With TM, we obtain for Zn5NiSe8 (F-43m) an electronic density of states near the Fermi level (within about 0.4 eV) of 0.722 states/eV per atom. With DFT-PBEsol, we obtain for TaZn3 (P4/mmm) an electronic density of states near the Fermi level (within about 0.4 eV) of 0.264 states/eV per atom. With BEEF-vdW, we obtain for substitutional Fe on the Ti site (Fe_Ti) in Ti2InN (P6_3/mmc) (1 in 16) an electronic density of states near the Fermi level (within about 0.4 eV) of 0.558 states/eV per atom, a spin polarisation near the Fermi level of -6.45 %, a total spin moment per cell of 2.649 Bohr magnetons and a maximum local spin moment of 2.450 Bohr magnetons. Calculations on substitutional I on the Se site (I_Se) in a sheet of VSe2 (4.17% I) with DFT-PBEsol (remark: doubtful: the moment doesn't fit the electron count, so bands are partly filled on this k-mesh) yield an electronic density of states near the Fermi level (within about 0.4 eV) of 0.456 states/eV per atom, a spin polarisation near the Fermi level of -17.48 %, a total spin moment per cell of 10.75 Bohr magnetons and a maximum local spin moment of 0.835 Bohr magnetons. Calculations on a neutral Bi self-interstitial (Bi_i) in Zr8Bi (I4/mmm) (27-atom cell) with AM05 yield an electronic density of states near the Fermi level (within about 0.4 eV) of 1.119 states/eV per atom. Calculations on substitutional Ge on the Nb site (Ge_Nb) in L12 NbRu3 (12.5% Ge) with DFT-r2SCAN yield an electronic density of states near the Fermi level (within about 0.4 eV) of 1.050 states/eV per atom. With r2SCAN-L, we obtain for Pd7SeTe8 (C2/m) (middle pair) an electronic density of states near the Fermi level (within about 0.4 eV) of 0.560 states/eV per atom. Calculations on substitutional W on the Ti site (W_Ti) (7-fold site) in Ti2PdNiSi4 (Pm) (1 in 8) with DFT-PBEsol yield an electronic density of states near the Fermi level (within about 0.4 eV) of 0.471 states/eV per atom. With DFT-HSE06, we obtain for alpha-FeSi2 an electronic density of states near the Fermi level (within about 0.4 eV) of 0.272 states/eV per atom. Calculations on Zr substituting for Sc in Sc2Rh5B2Ge (P4/mbm) (1 in 8) with optPBE-vdW yield an electronic density of states near the Fermi level (within about 0.4 eV) of 0.285 states/eV per atom. With HSE12s, we obtain for Pt4PdCu7 (P-3m1) an electronic density of states near the Fermi level (within about 0.4 eV) of 0.281 states/eV per atom. Calculations on Sc3RhCu2 (P-3m1) with optB88-vdW yield an electronic density of states near the Fermi level (within about 0.4 eV) of 0.723 states/eV per atom. With DFT-r2SCAN, we obtain for substitutional Y on the La site (Y_La) (16-fold site) in La6Al7 (R-3m) (1 in 12) an electronic density of states near the Fermi level (within about 0.4 eV) of 0.650 states/eV per atom. Calculations on Al substituting for In (5-fold site) in In3GeO6 (Cmc21) (1 in 12) with rMS-RPBEl yield an electronic density of states near the Fermi level (within about 0.4 eV) of 0.108 states/eV per atom. With DFT-HSE06, we obtain for a neutral Mg vacancy (12-fold site) in Mg3Sc4Cu (P4/mmm) (32-atom cell) an electronic density of states near the Fermi level (within about 0.4 eV) of 0.695 states/eV per atom. Calculations on γ-MoC (P-6m2) with optB88-vdW yield an electronic density of states near the Fermi level (within about 0.4 eV) of 0.236 states/eV per atom.